First-principles data

Task: estimate the transition-state theory on ωB97M-V//r²SCAN+rVV10 result for trimethylindium adsorbed on a full inhibitor layer of butanethiol (bound by BuSH + OH* → C4H9S* + H2O; 3.3 per nm²) on non-crystalline HfO₂ with 6.7 surface OH groups per square nanometer (1.19 nm² cell) (remark: not checked against measurements; one patch of a glass that a learned potential made; with estimated vibrations).
Answer: kB T² d ln k_des/dT for molecular desorption at 250 °C 0.93 eV, log10 k_des (k_des in s⁻¹) for desorption of the intact molecule at 150 °C 8.0, log10 k_des (k_des in s⁻¹) for desorption of the intact molecule at 250 °C 10.1 and log10 k_des (k_des in s⁻¹) for desorption of the intact molecule at 350 °C 11.5